Within r2SCAN, Sc6MoO12 in #148 is found to have a centre of the most intense infrared absorption band of 463 1/cm, an intensity of the strongest infrared line of 5629 km/mol, a sum of IR intensities of 26884 km/mol and a highest polar LO phonon frequency of 769 1/cm.

AgCuIn2Te4 in #121 was studied in HSE06 + spin-orbit coupling, where its intrinsic Seebeck coefficient at 300 K equals -609 μV/K, its intrinsic Seebeck coefficient at 600 K equals -307 μV/K and its intrinsic Seebeck coefficient at 900 K equals -212 μV/K.